DFT results

Compound, Symmetry, System, Method, Remark, Result
RuCo₂Ag, P3m1, "(11-20) slab, 7.9 Å thick film", r2SCAN+rVV10, -, magnetic moment 1.23 μB per atom
Ag₂Te₂S, C2/m, -, SG4, -, calculated VBM–CBM gap 0.00 eV
ZrSn3S6Se2, P3m1, "Te substituting for Se (next to 3 Zr), 1 in 6", r2SCAN+rVV10, -, ΔE_sub 0.89 eV
Mg₃PdZn, C2/m, "(001) slab, 11.3 Å thick film", MS-B86bl, -, vacuum work function 3.60 eV
Ag2CuInSe4, I-42m, "(100) surface, 3.6 Å film", r2SCAN+SOC, -, conduction band minimum below the vacuum level 5.66 eV
wolframite-type GaNbO₄, -, "(001) slab, 4.9 Å thick film", HISS+SOC, -, E_vac − E_VBM 8.83 eV
HfZrN2, P-6m2, -, r2SCAN, -, D(E) averaged from about 0.4 eV below to about 0.4 eV above EF 0.242 states/eV per atom
LaIrAl, Pnma, "neutral Al on the La site (Al_{La}), vs. pure elements, 24 atoms/cell", HSE06, doubtful: it includes the strain energy of another functional's geometry, formation energy 1.13 eV